DFT results

| compound | system | functional | remark | result |
|---|---|---|---|---|
| (OH + H)/Si(100)-(2×1) with one pair on every dimer and all pairs oriented alike along the row | band of the symmetric Si-O stretch of O bonded to two Si (mixed with the symmetric Si-C stretch of CH3 bonded to Si; one mode per cell) at the reacting site after the step O-H* + SiMe3(NMe2) → O-SiMe3* + HNMe2, slab model with a cell area of 1.2 nm² | rev-vdW-DF2 | the product may have lower forms | mean length of the stretching bonds 1.669 Å |
| α-cristobalite SiO₂(101) surface with 4.9 single silanol groups/nm² | reaction O-SiH2I* + H2O2 → O-SiHI(OH)* + H2O (oxidant's insertion; following O-H* + SiH2I2 → O-SiH2I* + HI; the grafted Si is bonded to one O of the surface), computational cell spanning 1.63 nm^2 | r²SCAN+rVV10 | not checked against measurements; other bonds change too | reaction energy (from the separated reactants to the separated products) -4.96 eV; reaction energy (from the separated reactants to the adsorbed products, before desorption) -5.71 eV; desorption energy of the gaseous product 0.76 eV |
| monoclinic hafnium dioxide | (In_{Hf} + S_{O}) complex, charge 0, spin 1/2, on the O site with 3 Hf at a mean 2.08 Å, about C1 symmetry, nucleus: In with 5 O at 2.07 to 2.38 Å and 1 S at 2.36 Å, part of the defect, 2.36 Å from the atom with the most spin | PBEsol on HSE06 geometries | this charge is never the stable one; the isotropic part lacks core polarization | isotropic ¹¹⁵In hyperfine coupling a 92.6 MHz; axial ¹¹⁵In hyperfine coupling b (A∥ = a + 2b) 9.32 MHz |
| reaction Hf(MeCp)2N* + H* → Hf(MeCp)N* + MeCpH* on Hf/N-terminated HfN(100) | MeCpH: 1-methylcyclopentadiene | optB88-vdW//rev-vdW-DF2 | the same calculation in rev-vdW-DF2 missed its lab check; an adsorbate's ring lies on the surface, and has nearly left its metal; the saddle is only one stage's, and another may be higher; the barrier may be far too high, as the path may not begin at the reactant's lowest pose; DFT didn't follow the whole path | activation barrier from the separately adsorbed reactants 1.82 eV |